Simulation summary

| compound | symmetry | system | functional | mean atomic volume [Å^3/atom] |
|---|---|---|---|---|
| Mg3Zr | P-6m2 | - | DFT-HSE06 | 22.4 |
| monoclinic Nb4AsP3 | No. 5 | biaxially strained by -1.5% in the (001) plane | DFT-r2SCAN | 16.0 |
| cubic CdSiF6 | No. 225 | - | DFT-PBEsol | 14.9 |
| tetragonal In2BP3 | No. 119 | - | TPSS | 20.7 |